{"compound": "PbZrO₃ (lead zirconate)", "space_group": "Amm2, no. 38", "system": "uniaxial [001] strain of -1.5%", "method": "AK13", "calculated band gap [eV]": 3.91}
{"compound": "MoFe₄Au", "space_group": "F4̄3m, no. 216", "system": "ε_biax = +1% in the (001) plane", "method": "DFT (PBEsol)", "remark": "doubtful", "density [g cm⁻³]": 11.56, "average distance from each atom to its closest neighbor [Å]": 2.477, "shortest Au–neighbor distance in the first coordination shell [Å]": 2.744, "maximum distance from Au to its first-shell neighbors [Å]": 2.889, "out-of-plane strain ε⊥ for the (001) orientation [%]": -0.910}
{"compound": "Mo₂RhCo₅", "space_group": "Amm2, no. 38", "method": "DFT (PBEsol)", "enthalpy of formation [eV/atom]": -0.11}
{"compound": "Nb₅Mo₃", "space_group": "P4/mmm, no. 123", "method": "DFT (PBEsol)", "density of electronic states g(E) within roughly 0.2 eV on either side of the Fermi level [states/eV per atom]": 0.776}